Calculated properties

1. zinc-blende CuI, (111) in-plane biaxial strain of -1%: rSCAN hole mass (harmonic mean over directions) 0.528 m_e [measured: unstrained CuI (γ, F-43m): hole mass 1.4 m_e]